Calculated properties

a free-standing (101) film of 8 cation layers cut from polar orthorhombic (Pca21) HfO2, polar axis c, with 1 H2O taken up on each face per 36 Å² cell; LDA on r2SCAN+rVV10 geometries (remark: not checked against measurements); energy of the crystal that it was cut from relative to the bulk monoclinic (P21/c) phase 48.6 meV per cation